When a (0001) slab of AuAg3S2 (space group R32, no. 155) (11.0 Å film) is calculated with GGA-PBEsol, the ionization potential (IP) is 5.61 eV.

When a (100) slab of ordered InTe0.5S0.5 (space group Pmn21, no. 31) (6.3 Å film) is calculated with GGA-PBEsol, the ionization potential (IP) is 4.98 eV.

We ran r²SCAN on a two-dimensional structure of BiAsSeTe2 (space group R3m, no. 160) (2 layers) (remark: doubtful) and found that its ionization potential (IP) is 4.92 eV.

When the (110) surface of GaPO4 (space group C2221) (9.9 Å film) is calculated with HSE06@PBE, the ionization potential (IP) is 9.46 eV.

We ran rev-vdW-DF2 on a sheet of Sc2Ge2S5 (space group P-3m1) (2 layers) and found that its ionization potential (IP) is 6.19 eV.

When a (100) slab of LaSi2TaO8 (space group I-4m2, no. 119) (10.3 Å film) is calculated with GGA-PBE, the ionization potential (IP) is 6.92 eV.

We ran SCAN on the (100) surface of HfO2 (space group Pca21) (7.8 Å film) and found that its ionization potential (IP) is 7.48 eV.

When a (010) slab of ordered Si0.5Sn0.5 (space group Imm2, no. 44) (6.3 Å film, hydrogen-capped) is calculated with PBE+D3, the ionization potential (IP) is 4.12 eV.